Task: estimate the r2SCAN+rVV10 result for the etch step F2(g) → F (on a further Si) + F (on its neighbour Ge and a further Si), with the surface's Ge-Si parted (the first reaction of F2 near the Si-Ge back bond of (*Ge)(*Si)SiF2; once the site has reacted with 1 F2; Ge in place of one of the site's Si neighbours) on Si(100)-(2×1) passivated with one F per dimer atom (two per dimer) (1.18 nm² cell) (remark: this method missed its lab check on barriers; another bond may react more easily; the saddle may be that of another motion).
Answer: activation energy from the adsorbed state 0.02 eV, transition state energy with respect to the separated reactants -0.15 eV, reverse reaction barrier 5.61 eV and maximum energy climb along the reaction path, from any state to a later one 0.02 eV